Simulation summary

| formula | symmetry | method | remark | highest-frequency Γ mode without LO–TO splitting [1/cm] |
|---|---|---|---|---|
| orthorhombic Y2ScRh3Ni3In3 | Imm2 | PET-OMAD-S (machine-learned potential) | without LO-TO splitting | 234 |
| tetragonal V3Nb5 | P4/mmm | PET-OMat-S (machine-learned potential) | without LO-TO splitting | 234 |